Ni3Sn-type Ni₃In, pressurized to 4 GPa
functional: hybrid DFT (HSE06)
magnetic moment: 0.4 μ_B/atom

Hf5Mn4Cu in P4/mmm
functional: N12
E_f: -0.2 eV/atom